Simulation summary

Calculations on an O_N-O_N pair in wurtzite AlN (charge -1, spin 1/2, about C1 symmetry, nucleus: Al with 3 N at 1.94 to 1.98 Å and 1 Al at 2.54 Å, 3.0 Å from the atom with the most spin) with DFT-HSE06 (remark: this charge is never the stable one; the isotropic part lacks core polarization) yield a smallest-magnitude principal value of the ²⁷Al hyperfine tensor of -46.1 MHz, a ²⁷Al principal hyperfine constant A_ii (middle in magnitude) of -79.9 MHz and a largest-magnitude principal component of A(²⁷Al) of -86.8 MHz. Calculations on N on O's site next to N on O's site in theta-Al2O3 [C2/m] (charge +1, spin 1/2, on the O site with 3 Al at a mean 1.79 Å and the O site with 3 Al at a mean 1.79 Å, about C2h symmetry, nucleus: Al with 4 O at 1.75 to 1.80 Å, 4.56 Å from the atom with the most spin, mean of 4 alike) with DFT-HSE06 (remark: this charge is never the stable one; the isotropic part lacks core polarization) yield a smallest-magnitude principal value of the ²⁷Al hyperfine tensor of 1.01 MHz, a ²⁷Al principal hyperfine constant A_ii (middle in magnitude) of 1.09 MHz and a largest-magnitude principal component of A(²⁷Al) of 2.06 MHz.